Relaxed structures from a DFT study of these cases:
- RuO4 adsorbed on bare CoSi2(111), ending in a Si-Co-Si trilayer
- the reaction RuO4 → RuO3* + O* (with further changes of bonds) on bare CoSi2(111), ending in a Si-Co-Si trilayer

They can include metastable forms and reference structures, such as a clean host or a free molecule. Learned potentials proposed many of the starting structures, and made any amorphous part.

A slab (Co27O4RuSi54), relaxed in r2SCAN+rVV10 with the first 27 atoms held:
86
Lattice="11.2586 0 0 -5.6293 9.7502 0 0 0 25" pbc="T T F"
Si 0 0 6
Si 3.753 0 6
Si 7.506 0 6
Si -1.876 3.25 6
Si 1.876 3.25 6
Si 5.629 3.25 6
Si -3.753 6.5 6
Si 0 6.5 6
Si 3.753 6.5 6
Co 0 2.167 6.766
Co 3.753 2.167 6.766
Co 7.506 2.167 6.766
Co -1.876 5.417 6.766
Co 1.876 5.417 6.766
Co 5.629 5.417 6.766
Co -3.753 8.667 6.766
Co 0 8.667 6.766
Co 3.753 8.667 6.766
Si 1.876 1.083 7.532
Si 5.629 1.083 7.532
Si 9.382 1.083 7.532
Si 0 4.333 7.532
Si 3.753 4.333 7.532
Si 7.506 4.333 7.532
Si -1.876 7.584 7.532
Si 1.876 7.584 7.532
Si 5.629 7.584 7.532
Si 0.002 2.166 9.036
Si 3.747 2.177 9.044
Si 7.524 2.165 9.044
Si -1.871 5.415 9.036
Si 1.877 5.414 9.036
Si 5.636 5.423 9.04
Si -3.758 8.665 9.04
Si -0.002 8.651 9.044
Si 3.76 8.657 9.041
Co 1.873 1.082 9.845
Co 5.633 1.08 9.818
Co 0.003 4.331 9.83
Co 7.514 4.335 9.845
Co 1.883 7.575 9.846
Co 9.399 1.068 9.856
Co 3.76 4.348 9.854
Co -1.889 7.578 9.855
Co 5.633 7.581 9.863
Si 3.754 -0.001 10.599
Si -1.865 3.244 10.623
Si 5.634 3.249 10.595
Si 1.878 3.255 10.621
Si -0.002 6.492 10.622
Si 1.88 9.746 10.598
Si 0.015 0.002 10.662
Si 3.747 6.505 10.661
Si 7.509 6.485 10.659
Si 1.869 1.116 12.127
Si 5.637 1.078 12.097
Si 9.399 1.07 12.145
Si 0.007 4.329 12.109
Si 3.762 4.341 12.142
Si 7.553 4.322 12.128
Si 1.858 7.549 12.128
Si -1.88 7.576 12.144
Si 5.636 7.579 12.105
Co 3.765 0.008 12.89
Co -1.863 3.225 12.927
Co 5.641 3.237 12.885
Co 1.897 3.263 12.926
Co -0.016 6.5 12.927
Co 1.87 9.746 12.889
Co 0.053 -0.001 12.998
Co 3.732 6.534 12.997
Co 7.492 6.455 12.994
Si 3.766 2.162 13.549
Si 0.025 2.233 13.573
Si 7.502 2.158 13.55
Si 5.647 5.326 13.565
Si -1.824 5.363 13.573
Si 1.811 5.398 13.574
Si -3.676 8.72 13.57
Si 0.002 8.673 13.552
Si 3.673 8.695 13.569
O 4.853 6.142 14.788
O -3.986 7.616 14.787
O 4.784 8.976 14.787
Ru 5.636 7.578 15.908
O 5.636 7.572 17.54

A slab (Co27O4RuSi54), relaxed in r2SCAN+rVV10 with the first 27 atoms held:
86
Lattice="11.2586 0 0 -5.6293 9.7502 0 0 0 25" pbc="T T F"
Si 0 0 6
Si 3.753 0 6
Si 7.506 0 6
Si -1.876 3.25 6
Si 1.876 3.25 6
Si 5.629 3.25 6
Si -3.753 6.5 6
Si 0 6.5 6
Si 3.753 6.5 6
Co 0 2.167 6.766
Co 3.753 2.167 6.766
Co 7.506 2.167 6.766
Co -1.876 5.417 6.766
Co 1.876 5.417 6.766
Co 5.629 5.417 6.766
Co -3.753 8.667 6.766
Co 0 8.667 6.766
Co 3.753 8.667 6.766
Si 1.876 1.083 7.532
Si 5.629 1.083 7.532
Si 9.382 1.083 7.532
Si 0 4.333 7.532
Si 3.753 4.333 7.532
Si 7.506 4.333 7.532
Si -1.876 7.584 7.532
Si 1.876 7.584 7.532
Si 5.629 7.584 7.532
Si 0.007 2.153 9.038
Si 3.77 2.163 9.043
Si 7.507 2.158 9.037
Si -1.896 5.422 9.039
Si 1.884 5.41 9.045
Si 5.632 5.421 9.027
Si -3.756 8.667 9.021
Si 3.754 8.664 9.03
Si 0.002 8.671 9.05
Co 1.903 1.074 9.843
Co 9.378 1.075 9.849
Co -0.012 4.329 9.826
Co -1.882 7.6 9.84
Co 1.878 7.585 9.845
Co 5.629 7.587 9.816
Co 5.642 1.081 9.915
Co 3.777 4.324 9.854
Co 7.486 4.313 9.851
Si 0.012 0.001 10.628
Si 9.375 3.248 10.635
Si 1.873 3.254 10.6
Si -0.006 6.508 10.617
Si 3.748 6.509 10.625
Si 7.504 6.494 10.615
Si 5.624 3.258 10.71
Si -1.884 9.727 10.693
Si 1.896 9.725 10.683
Si 1.89 1.075 12.108
Si 5.582 1.071 12.127
Si 9.425 1.081 12.115
Si -0.042 4.339 12.113
Si 7.5 4.324 12.114
Si 3.795 4.35 12.129
Si -1.906 7.604 12.123
Si 5.648 7.581 12.072
Si 1.862 7.641 12.157
Co 0.042 0.015 12.927
Co 1.846 3.291 12.881
Co 0 6.491 12.908
Co 3.732 6.495 12.92
Co 7.504 6.469 12.903
Co 7.602 0.03 13.012
Co 9.359 3.253 12.961
Co 5.62 3.225 13.116
Co -1.896 9.725 13.087
Si 0.006 2.177 13.545
Si 3.883 8.613 13.536
Si 3.583 2.283 13.641
Si -1.876 5.442 13.563
Si 1.857 5.426 13.554
Si 5.621 5.531 13.56
Si -3.819 8.579 13.584
Si -0.273 8.269 14.058
Si 7.932 2.472 14.311
Ru 5.727 0.958 14.467
O 7.749 0.867 14.721
O 3.712 1.083 14.773
O 6.442 2.951 14.869
O 0.01 8.903 15.494

A slab (Co27O4RuSi54), relaxed in r2SCAN+rVV10 with the first 27 atoms held:
86
Lattice="11.2586 0 0 -5.6293 9.7502 0 0 0 25" pbc="T T F"
Si 0 0 6
Si 3.753 0 6
Si 7.506 0 6
Si -1.876 3.25 6
Si 1.876 3.25 6
Si 5.629 3.25 6
Si -3.753 6.5 6
Si 0 6.5 6
Si 3.753 6.5 6
Co 0 2.167 6.766
Co 3.753 2.167 6.766
Co 7.506 2.167 6.766
Co -1.876 5.417 6.766
Co 1.876 5.417 6.766
Co 5.629 5.417 6.766
Co -3.753 8.667 6.766
Co 0 8.667 6.766
Co 3.753 8.667 6.766
Si 1.876 1.083 7.532
Si 5.629 1.083 7.532
Si 9.382 1.083 7.532
Si 0 4.333 7.532
Si 3.753 4.333 7.532
Si 7.506 4.333 7.532
Si -1.876 7.584 7.532
Si 1.876 7.584 7.532
Si 5.629 7.584 7.532
Si 0 2.162 9.035
Si 3.743 2.158 9.028
Si 7.508 2.182 9.039
Si -1.87 5.416 9.04
Si 1.886 5.383 9.048
Si 5.648 5.404 9.041
Si -3.753 8.664 9.035
Si -0.02 8.686 9.048
Si 3.759 8.666 9.038
Co 1.875 1.079 9.831
Co 9.38 1.085 9.839
Co 1.863 7.571 9.807
Co 5.635 7.574 9.839
Co 5.626 1.116 9.862
Co -0.001 4.321 9.855
Co 3.784 4.307 9.865
Co 7.524 4.338 9.874
Co -1.884 7.581 9.853
Si 3.745 0 10.626
Si 1.877 3.236 10.628
Si -0.017 6.487 10.608
Si 3.745 6.493 10.565
Si -5.624 9.747 10.619
Si 1.869 9.74 10.567
Si -1.86 3.238 10.661
Si 5.655 3.259 10.694
Si -3.75 6.511 10.66
Si 9.381 1.042 12.107
Si 1.881 1.078 12.111
Si 5.589 1.096 12.143
Si 3.753 4.277 12.147
Si 7.56 4.356 12.123
Si 1.818 7.539 12.086
Si 5.602 7.589 12.107
Si -0.012 4.279 12.155
Si -1.919 7.588 12.153
Co 3.694 6.493 12.844
Co 1.848 9.689 12.846
Co 3.757 0.013 12.93
Co 1.895 3.236 12.932
Co -0.041 6.469 12.904
Co 5.601 9.725 12.93
Co 9.407 3.197 12.986
Co 7.481 6.538 12.984
Co 5.741 3.304 13.081
Si 5.457 5.475 13.549
Si 3.719 8.641 13.52
Si 7.472 1.973 13.556
Si 0.091 2.104 13.573
Si 3.765 2.168 13.615
Si 1.849 5.413 13.551
Si -0.014 8.638 13.551
Si -3.754 8.768 13.573
Si -1.822 5.447 13.708
O 8.403 2.644 14.757
O 6.501 5.936 14.755
O -2.332 5.14 15.232
Ru 7.215 4.152 15.268
O 6.439 3.707 16.649

A slab (Co27O4RuSi54), relaxed in r2SCAN+rVV10 with the first 27 atoms held:
86
Lattice="11.2586 0 0 -5.6293 9.7502 0 0 0 25" pbc="T T F"
Si 0 0 6
Si 3.753 0 6
Si 7.506 0 6
Si -1.876 3.25 6
Si 1.876 3.25 6
Si 5.629 3.25 6
Si -3.753 6.5 6
Si 0 6.5 6
Si 3.753 6.5 6
Co 0 2.167 6.766
Co 3.753 2.167 6.766
Co 7.506 2.167 6.766
Co -1.876 5.417 6.766
Co 1.876 5.417 6.766
Co 5.629 5.417 6.766
Co -3.753 8.667 6.766
Co 0 8.667 6.766
Co 3.753 8.667 6.766
Si 1.876 1.083 7.532
Si 5.629 1.083 7.532
Si 9.382 1.083 7.532
Si 0 4.333 7.532
Si 3.753 4.333 7.532
Si 7.506 4.333 7.532
Si -1.876 7.584 7.532
Si 1.876 7.584 7.532
Si 5.629 7.584 7.532
Si 0.002 2.163 9.031
Si 3.757 2.172 9.045
Si 7.515 2.174 9.038
Si -1.874 5.412 9.021
Si 1.872 5.414 9.027
Si 5.626 5.429 9.043
Si 0.007 8.645 9.038
Si -3.753 8.664 9.049
Si 3.762 8.668 9.037
Co 1.877 1.08 9.843
Co 5.64 1.07 9.828
Co 9.393 1.077 9.849
Co -0.002 4.327 9.816
Co 7.502 4.355 9.844
Co -1.885 7.567 9.842
Co 3.75 4.354 9.852
Co 1.906 7.573 9.852
Co 5.63 7.591 9.913
Si 1.874 3.238 10.624
Si 5.628 3.242 10.602
Si 9.378 3.255 10.628
Si 0.008 6.498 10.616
Si -1.881 9.74 10.623
Si 1.883 9.743 10.637
Si 0.014 0.026 10.683
Si -3.726 6.5 10.693
Si 3.751 6.487 10.708
Si 5.647 1.037 12.115
Si 9.365 1.113 12.116
Si -0.005 4.344 12.071
Si 7.51 4.342 12.108
Si 3.721 4.355 12.127
Si -1.878 7.544 12.125
Si 5.666 7.543 12.123
Si 1.888 7.578 12.115
Si 1.839 1.035 12.153
Co 3.76 0.001 12.914
Co 1.893 3.229 12.921
Co 5.61 3.201 12.884
Co 9.352 3.272 12.927
Co 0.029 6.509 12.904
Co 11.192 0.067 13.011
Co 1.887 9.724 12.961
Co -3.718 6.49 13.087
Co 3.78 6.502 13.116
Si 7.495 2.164 13.548
Si -0.016 2.304 13.537
Si 3.757 2.144 13.559
Si 5.615 5.208 13.644
Si 1.784 5.349 13.56
Si -1.768 5.399 13.584
Si -0.022 8.651 13.568
Si -3.274 8.629 14.066
Si 3.279 8.875 14.308
Ru 5.695 7.722 14.459
O 4.763 9.518 14.714
O 6.596 5.917 14.772
O 3.599 7.348 14.871
O -3.964 8.555 15.503

A slab (Co27O4RuSi54), relaxed in r2SCAN+rVV10 with the first 27 atoms held:
86
Lattice="11.2586 0 0 -5.6293 9.7502 0 0 0 25" pbc="T T F"
Si 0 0 6
Si 3.753 0 6
Si 7.506 0 6
Si -1.876 3.25 6
Si 1.876 3.25 6
Si 5.629 3.25 6
Si -3.753 6.5 6
Si 0 6.5 6
Si 3.753 6.5 6
Co 0 2.167 6.766
Co 3.753 2.167 6.766
Co 7.506 2.167 6.766
Co -1.876 5.417 6.766
Co 1.876 5.417 6.766
Co 5.629 5.417 6.766
Co -3.753 8.667 6.766
Co 0 8.667 6.766
Co 3.753 8.667 6.766
Si 1.876 1.083 7.532
Si 5.629 1.083 7.532
Si 9.382 1.083 7.532
Si 0 4.333 7.532
Si 3.753 4.333 7.532
Si 7.506 4.333 7.532
Si -1.876 7.584 7.532
Si 1.876 7.584 7.532
Si 5.629 7.584 7.532
Si 0.045 2.147 9.029
Si 3.754 2.136 9.03
Si 7.503 2.177 9.041
Si -1.868 5.397 9.023
Si 5.649 5.41 9.03
Si -3.737 8.666 9.024
Si 3.739 8.71 9.043
Si 1.88 5.436 9.051
Si -0.004 8.659 9.059
Co 1.897 1.049 9.839
Co 5.625 1.074 9.848
Co 9.411 1.128 9.845
Co 0.037 4.31 9.824
Co 3.764 4.31 9.817
Co -1.885 7.564 9.845
Co 5.618 7.615 9.802
Co 7.516 4.339 9.854
Co 1.873 7.627 10.054
Si 3.8 6.461 10.45
Si 0.004 0.014 10.632
Si 7.523 0.098 10.602
Si 1.928 3.2 10.604
Si 5.631 3.234 10.629
Si -1.876 3.284 10.639
Si -0.05 6.479 10.601
Si 7.454 6.507 10.621
Si -1.861 9.723 10.666
Si 1.903 1.027 12.13
Si 9.428 1.225 12.147
Si 0.129 4.13 12.051
Si 3.746 4.315 12.124
Si 7.48 4.38 12.127
Si -1.998 7.523 12.112
Si 5.581 7.614 12.083
Si 5.606 1.075 12.158
Si 1.547 7.351 12.37
Co 3.615 6.589 12.662
Co 7.63 0.116 12.844
Co -0.338 6.113 12.842
Co 11.223 0.014 12.941
Co 1.939 3.176 12.935
Co 5.612 3.247 12.919
Co 7.35 6.533 12.925
Co -1.783 3.432 12.987
Co -1.866 9.666 12.981
Si 7.563 2.269 13.502
Si 5.481 5.453 13.476
Si 0.041 2.14 13.631
Si 3.779 2.088 13.594
Si 1.86 5.305 13.63
Si -3.809 8.668 13.599
Si -2.249 5.477 13.845
O 1.11 8.446 13.795
Si 3.899 8.607 13.764
Si -0.635 8.244 14.133
O 1.799 5.833 15.228
O 3.354 8.504 15.332
Ru 1.651 7.653 15.58
O -0.273 7.981 15.724

A slab (Co27O4RuSi54), relaxed in r2SCAN+rVV10 with the first 27 atoms held:
86
Lattice="11.2586 0 0 -5.6293 9.7502 0 0 0 25" pbc="T T F"
Si 0 0 6
Si 3.753 0 6
Si 7.506 0 6
Si -1.876 3.25 6
Si 1.876 3.25 6
Si 5.629 3.25 6
Si -3.753 6.5 6
Si 0 6.5 6
Si 3.753 6.5 6
Co 0 2.167 6.766
Co 3.753 2.167 6.766
Co 7.506 2.167 6.766
Co -1.876 5.417 6.766
Co 1.876 5.417 6.766
Co 5.629 5.417 6.766
Co -3.753 8.667 6.766
Co 0 8.667 6.766
Co 3.753 8.667 6.766
Si 1.876 1.083 7.532
Si 5.629 1.083 7.532
Si 9.382 1.083 7.532
Si 0 4.333 7.532
Si 3.753 4.333 7.532
Si 7.506 4.333 7.532
Si -1.876 7.584 7.532
Si 1.876 7.584 7.532
Si 5.629 7.584 7.532
Si 0.003 2.211 9.032
Si 3.723 2.208 9.012
Si 7.539 2.208 9.012
Si 5.631 5.387 9.031
Si -3.769 8.619 9.039
Si 0.001 8.626 9.035
Si 3.774 8.618 9.04
Si -1.885 5.43 9.066
Si 1.889 5.431 9.066
Co 5.631 1.122 9.738
Co 1.839 1.081 9.8
Co 9.424 1.082 9.802
Co 3.768 4.319 9.876
Co 7.497 4.32 9.876
Co 0.004 4.354 9.857
Co 5.633 7.53 9.852
Co -1.874 7.597 9.995
Co 1.881 7.598 9.997
Si 3.761 0.082 10.337
Si 7.502 0.082 10.332
Si -1.866 3.234 10.58
Si 1.875 3.231 10.582
Si 5.633 9.695 10.587
Si 5.633 3.203 10.679
Si 3.785 6.439 10.699
Si 7.483 6.439 10.7
Si 0.005 6.456 10.716
Si 5.634 0.933 12.015
Si 1.822 0.963 12.08
Si 9.449 0.963 12.083
Si 5.634 7.479 12.123
Si 0.006 4.248 12.156
Si 3.808 4.196 12.171
Si 7.46 4.194 12.171
Si -1.906 7.295 12.303
Si 1.918 7.295 12.304
Co -1.916 9.509 12.488
Co 1.927 9.51 12.482
Co 1.896 3.122 12.846
Co 9.375 3.122 12.843
Co 5.634 9.637 12.908
Co 5.633 2.967 13.024
Co 3.849 6.307 13.042
Co 7.42 6.306 13.042
Co 0.005 6.372 13.061
Si 0.005 2.071 13.523
Si -3.761 8.538 13.497
Si 3.768 8.538 13.498
Si 3.622 1.799 13.562
Si 7.643 1.801 13.557
Si 0.006 8.672 13.566
Si -1.901 5.239 13.668
Si 1.91 5.238 13.67
Si 5.633 5.216 13.895
O 5.633 3.831 14.773
O 0.008 9.492 14.993
Ru 5.635 1.686 15.092
O 3.686 1.709 15.195
O 7.585 1.715 15.191

A slab (Co27O4RuSi54), relaxed in r2SCAN+rVV10 with the first 27 atoms held:
86
Lattice="11.2586 0 0 -5.6293 9.7502 0 0 0 25" pbc="T T F"
Si 0 0 6
Si 3.753 0 6
Si 7.506 0 6
Si -1.876 3.25 6
Si 1.876 3.25 6
Si 5.629 3.25 6
Si -3.753 6.5 6
Si 0 6.5 6
Si 3.753 6.5 6
Co 0 2.167 6.766
Co 3.753 2.167 6.766
Co 7.506 2.167 6.766
Co -1.876 5.417 6.766
Co 1.876 5.417 6.766
Co 5.629 5.417 6.766
Co -3.753 8.667 6.766
Co 0 8.667 6.766
Co 3.753 8.667 6.766
Si 1.876 1.083 7.532
Si 5.629 1.083 7.532
Si 9.382 1.083 7.532
Si 0 4.333 7.532
Si 3.753 4.333 7.532
Si 7.506 4.333 7.532
Si -1.876 7.584 7.532
Si 1.876 7.584 7.532
Si 5.629 7.584 7.532
Si -0.002 2.143 9.038
Si 3.759 2.162 9.049
Si 7.502 2.167 9.037
Si -1.882 5.424 9.038
Si 1.878 5.421 9.045
Si 5.63 5.414 9.031
Si -3.753 8.662 9.022
Si 0.009 8.679 9.044
Si 3.762 8.663 9.027
Co 1.891 1.067 9.841
Co -0.006 4.319 9.828
Co 3.758 4.328 9.845
Co 7.5 4.328 9.849
Co -1.868 7.606 9.842
Co 5.636 7.576 9.816
Co 5.637 1.09 9.914
Co 9.358 1.072 9.852
Co 1.885 7.603 9.852
Si 1.885 3.239 10.62
Si 9.379 3.242 10.636
Si -3.744 6.505 10.627
Si 0.004 6.491 10.596
Si 3.761 6.487 10.624
Si 5.628 9.746 10.614
Si 3.732 0 10.692
Si 5.622 3.276 10.683
Si 1.883 9.736 10.709
Si 1.885 1.043 12.125
Si 5.598 1.045 12.124
Si 9.38 1.075 12.113
Si -0.012 4.284 12.115
Si 7.53 4.362 12.115
Si -1.873 7.593 12.106
Si 1.918 7.604 12.127
Si 5.642 7.595 12.071
Si 3.801 4.284 12.157
Co 11.237 0.008 12.903
Co 1.875 3.251 12.911
Co 0.024 6.449 12.877
Co -3.714 6.522 12.927
Co 3.743 6.478 12.92
Co 9.376 3.221 12.961
Co 5.708 3.315 13.013
Co 7.484 0.001 13.115
Co -1.905 9.74 13.085
Si -1.86 5.413 13.542
Si 5.651 5.553 13.537
Si 0.026 2.151 13.567
Si 1.877 5.393 13.555
Si 0.017 8.459 13.633
Si -3.856 8.65 13.585
Si 3.85 8.6 13.557
Si 3.279 2.124 14.062
Si 7.986 2.377 14.315
Ru 5.573 1.222 14.461
O 6.502 3.019 14.722
O -0.954 9.164 14.771
O 7.661 0.847 14.869
O 3.97 2.052 15.498
